DFT results

When CaMgNbN3 [No. 5] is calculated with WC (remark: doubtful: it includes the strain energy of another functional's geometry), the energy of mixing from Ca2NbN3 and Mg2NbN3 in the C2/c structure is 59.49 meV/atom.